(10-12) TiWC2 surface (space group P6_3/mmc)
functional: r²SCAN
specific surface energy: 3.21 J/m²

Y2Si3 (space group Cmcm), (001) surface
functional: r²SCAN
specific surface energy: 0.89 J/m²